## amorphous SiO2 with 4.1 OH/nm², reaction O-H* + O-Zr(C5H5)(NMe2)2* → (O)2Zr(C5H5)(NMe2)* + HNMe2 (later ligand exchange; following O-H* + ZrCp(NMe2)3 → O-Zr(C5H5)(NMe2)2* + HNMe2; the grafted Zr is bonded to one O of the surface), 1.45 nm² cell
transition-state theory on rev-vdW-DF2//r2SCAN+rVV10 results
remark: r2SCAN+rVV10 missed its lab check on barriers; one patch of a glass that a learned potential made
log₁₀ of the first-order rate constant for barrier crossing at 100 °C, in s⁻¹: 8.9
log₁₀ of the first-order rate constant for barrier crossing at 200 °C, in s⁻¹: 9.7
log₁₀ of the first-order rate constant for barrier crossing at 300 °C, in s⁻¹: 10.3
log₁₀ of the first-order rate constant for barrier crossing at 400 °C, in s⁻¹: 10.6

## H-covered Si(110), reaction GaCl3(g) + H* → GaCl2* + HCl(g) (exchange with a surface group; the two bonds swap partners) at a surface Si atom, 1.25 nm² cell
transition-state theory on r2SCAN+rVV10 results
remark: not checked against measurements; a higher saddle may lie on the way; other bonds change too
log10[k(800 °C)/s⁻¹], starting from the adsorbed state: 6.6
log10[k(1000 °C)/s⁻¹], starting from the adsorbed state: 7.6